Computed values

According to GGA-PBEsol, the Co self-interstitial (Co_i) in CoSi2 in Fm-3m (remark: not checked against measurements) has an effective E_f of the defect in stoichiometric material at 300 °C of 0.59 eV.

According to ωB97M-V/SMD//B3LYP-D4, the aqueous oxidation of the Si-H bond of Si(OH)-H on an edge of a ten-atom cage cut from silicon and capped with H, as on a (100) face (a cluster model of silicon) by H2O2 (3 further explicit waters, etchant at 1 mol/L, multistep oxidation) (remark: this method missed its lab check) has an Eel(reactant complex) − Eel(separated reactants) of -38.9 kJ mol⁻¹, a relative electronic energy of TS1 (Si–O formation and H transfer, separated reactants set to zero) of 9.4 kJ mol⁻¹, an E_elec rel. to isolated reactants (INT, adduct) of 8.3 kJ mol⁻¹, an electronic energy of the second transition state relative to the separated reactants (H-O forms, Si-H breaks, O-O breaks and H transfer) of 59.6 kJ/mol and an Eel(product complex) − Eel(separated reactants) of -485.7 kJ mol⁻¹.

According to B2GP-PLYP-D3(BJ)//ωB97X-D3(BJ), dissociative electron attachment to gas-phase SnH3(OH) yielding SnH2(OH)⁻ + H (remark: not checked against measurements) has a 0 K thermochemical limit for the reaction of 1.03 eV.

According to LAK on r²SCAN geometries, an O atom (bonded to 1 In and 2 Ga at 1.83 to 2.32 Å) in amorphous indium gallium zinc oxide with an atomic ratio of In:Ga:Zn = 1:2:1 (quenched structure 4, no defects) (remark: such values missed their lab check; a learned potential made the glass) has a ¹⁷O quadrupolar coupling constant C_Q of 6.00 MHz.

At the GGA-PBEsol level, Si substituting for Al at the coincidence interface of RuAl(110) with Ta-terminated WC-type TaN(0001) (one solute atom per 1.51 nm², matched at 6:10 surface cells, rotated by 24.7°, TaN strained by 1.6% and -0.5%) (remark: the same calculation in r2SCAN missed its lab check; an idealized interface, with no sites tried inside the TaN; the conductor would break within itself first) shows a Δ(2γ_int) per solute atom in the Rice-Wang model, solute on the TaN fracture surface (negative = embrittling) of 3.61 eV.

At the DD-RSH-CAM level, interstitial Cl in tetragonal BaTiO3 in P4mm (remark: the perfect host is probably unstable at 0 K; the guest may have taken a host atom's site) shows a shortest Cl–Ti separation, defect charge +1 of 2.37 Å and a shortest Cl–Ti separation, defect charge -1 of 2.42 Å.

At the r²SCAN with HSE06 band edges level, Ni on In's site in bixbyite In2O3 in Ia-3 (on the 8a site with 6 O neighbours at a mean 2.18 Å, with the pure elements as reservoirs) (remark: not checked against measurements) shows a defect formation energy E^f for a mid-gap Fermi level of 2.43 eV and a thermodynamically stable charge state at EF = E_VBM + Eg/2 of 1 e.

According to r²SCAN+rVV10, polar orthorhombic (Pca2_1) HfO2, Al on 6.25% of cation sites, Ce on 3.12% of cation sites, compensating O vacancies on 1.56% of O sites (unstressed, one Hf29Al2CeO63 SQS, +P to −P along the lowest unconstrained path located, 32 f.u. switched) (remark: not checked against measurements) has an energy barrier to polarisation reversal, ΔEb of 41.7 meV per formula unit.

According to PBEsol on HSE06 geometries, an O vacancy (charge 0; 5.7 Å into the orthorhombic Hf0.5Zr0.5O2 from the interface; nearest its centre are Hf at 2.0 Å, Zr at 2.1 Å and Hf at 2.1 Å) in a stack of o-Hf0.5Zr0.5O2(100) on a-SiO2 (remark: atoms' shifts narrowly missed their lab check; one small model of the interface; the alloy is an ordered stand-in) has an initial-state contribution to the defect-induced O 1s binding-energy shift of an atom 3.4 Å from the defect's center of 0.00 eV, an initial-state contribution to the defect-induced Zr 3d binding-energy shift of an atom 3.5 Å from the defect's center of -0.06 eV and an initial-state contribution to the defect-induced O 1s binding-energy shift of an atom 3.6 Å from the defect's center of 0.01 eV.

At the HSE level, F_i defect in amorphous In-Ga oxide, cation ratio In:Ga = 3:1 (site occupied as fluoride at defect charge -1, F lying 2.13 and 2.22 Å from two In cations and 2.33 Å from one Ga, electron chemical potential at the CBM, ½F2 reference state) (remark: a learned potential made the glass; not checked against measurements; one site in one model) shows a defect formation energy E^f[X^q] for q = -1 of -2.74 eV.

According to RPBE//rev-vdW-DF2, AlH3(N(CH3)3) adsorbed on Al-terminated Al3Ta(110) (remark: the same calculation in rev-vdW-DF2 missed its lab check on binding energies) has a ΔG_ads (harmonic approximation, 200 °C, 10 Pa) of 0.59 eV, a ΔG_ads (harmonic approximation, 300 °C, 10 Pa) of 0.87 eV and a ΔG_ads (harmonic approximation, 400 °C, 10 Pa) of 1.14 eV.

At the ωB97M-V//ωB97X-D3(BJ) level, the gas-phase dissociative electron attachment e⁻ + GeCp2 → GeCp + Cp⁻ (remark: not checked against measurements) shows a 0 K thermochemical limit for the reaction of 0.98 eV.

At the RPBE on rescaled PBEsol geometries level, indium as a solute on the (111) face of Pd in Fm-3m (close-packed A step (square microfacet), unreconstructed vicinal (557) surface, terrace width 13.4 Å, one In per 8.2 Å of step length) (remark: not checked against measurements; the binding is too near zero to tell its sign) shows an E_terrace − E_step (total energies at the most stable site of each kind, positive if the step is preferred) of -0.04 eV, a change in step line energy upon In segregation from the terrace to the step edge of 5 meV/Å, a dilute-limit Boltzmann estimate of log10(best step site occupancy/best terrace site occupancy) at 25 °C of -0.7, a dilute-limit Boltzmann estimate of log10(best step site occupancy/best terrace site occupancy) at 200 °C of -0.4 and a dilute-limit Boltzmann estimate of log10(best step site occupancy/best terrace site occupancy) at 400 °C of -0.3.

According to HSE06 ΔSCF on r²SCAN+rVV10 geometries, a surface Al atom (bonded to 5 O, and to N of the adsorbate; 1.9 Å below the adsorbate-free surface's top heavy atom) beside reacted Al(NMe2)3 (turned into C6H19AlN3 (with H from the slab, on Al and O)) on OH-terminated amorphous Al2O3 (7.2 OH nm⁻²) (θ = 0.90 nm⁻²) (remark: its lab check passed, but had no case like this; one small patch, and a learned potential made the glass; the surface is metastable, as it has a lower form; its calibration, in a metal, may not carry over; other products may be lower) has an Al 2p3/2 binding energy (referenced to the vacuum level of the adsorbate-free surface, calibrated to one measured line) of 79.59 eV.

At the harmonic transition-state theory on r²SCAN+rVV10//rev-vdW-DF2 level, the reaction Ta(NH)F3* → Ta(NH)F2* + F* on N-terminated ε-TaN(10-11) (remark: the same calculation in rev-vdW-DF2 missed its lab check on barriers; an earlier saddle may be higher) shows a decadic logarithm of the forward rate coefficient in s⁻¹ at 200 °C of 8.6, a decadic logarithm of the forward rate coefficient in s⁻¹ at 300 °C of 9.5, a decadic logarithm of the forward rate coefficient in s⁻¹ at 400 °C of 10.0 and a base-10 logarithm of the per-site reverse rate constant in s⁻¹ at 300 °C and unit coverages of 4.5.

According to B2GP-PLYP-D3(BJ)//ωB97X-D3(BJ), gaseous WF(NH2) (name: amidofluorotungsten) (remark: not checked against measurements; a ground state's spin is unsure) has an ionization energy without geometry relaxation of 7.60 eV, an IP_ad of 7.47 eV, an EA_vert of 0.17 eV and an adiabatic electron affinity EA_ad of 0.80 eV.